Crystal  System  Theory  Remark  Energy change on moving the solute from its most stable site in bulk Mo to this site (negative if bound) [eV]
interstitial C at the asymmetric 40.5° grain boundary (5 -14 3)/(-5 -13 6) (Σ23) in bcc Mo  site ranked 3 of 82 from the most stable by a learned potential, 0.66 solute atoms per nm²  r²SCAN  not checked against measurements  -2.31